First-principles data

| Formula | Space group | System | Theory | Remark | Result | measured |
|---|---|---|---|---|---|---|
| B-Ta2O5 | - | pressurized to 9 GPa | GGA-PBEsol | - | static εr 30.8 | Ta2O5 (phase not stated) at ambient pressure: static permittivity = 25 (298 K, approximate) |
| ZnNi2AuN | P4/mmm | - | GGA-PBEsol | - | density of states within about 0.2 eV of the Fermi energy 0.616 states/eV per atom; polycrystalline shear modulus in the Voigt-Reuss-Hill approximation 53.67 GPa; E_VRH 147.5 GPa; elastic modulus C11 312.7 GPa; elastic modulus C12 184.7 GPa; elastic modulus C13 144.1 GPa | - |
| hcp Al | P63/mmc | +2.4% shear deformation between [1-100] and [0001] | HSE06 | without LO-TO splitting | maximum zone-center phonon frequency (no LO-TO splitting) 309 cm⁻¹ | - |
| LuCuOTe | P4/nmm | - | r²SCAN | - | atomic volume 17.9 Å³/atom | - |
| PtAgCu6 | P4/mmm | - | AM05 | - | ΔEf -0.04 eV per atom | - |
| ordered Hf0.75Ti0.25C | Pmmm | - | LDA | doubtful: it includes the strain energy of another functional's geometry | ΔEf -0.94 eV per atom | - |
| Mo3AsP2 | P-6m2 | constrained to the Ta3AsP2 lattice | r²SCAN | - | intrinsic resistivity at 300 K 19.3 micro-ohm cm | - |
| Sc6InYN8 | R3m | - | GGA-PBEsol | - | atomic volume 11.7 Å³/atom | - |
| IrCo2Si3 | P4/mmm | - | PET-OMAD-S (machine-learned potential) | - | polycrystalline shear modulus in the Voigt-Reuss-Hill approximation 53.62 GPa; E_VRH 149.8 GPa; elastic modulus C11 314.6 GPa; elastic modulus C12 194.4 GPa; elastic modulus C13 228.6 GPa; elastic modulus C33 255.6 GPa | - |
| Gd3ZrO | P-4m2 | -4.5% uniaxial strain along [001], other dimensions held | LDA+U | - | density of states within about 0.4 eV of the Fermi energy 0.873 states/eV per atom; largest single-site spin moment (m_max) 6.985 Bohr magnetons | - |
| Ga2NSb | Pmc21 | pressurized to 6 GPa | r²SCAN | - | atomic volume 17.6 Å³/atom | - |
| LaNi2Sn | R-3m | - | SevenNet-l3i5 (machine-learned potential) | without LO-TO splitting | maximum zone-center phonon frequency (no LO-TO splitting) 200 cm⁻¹ | - |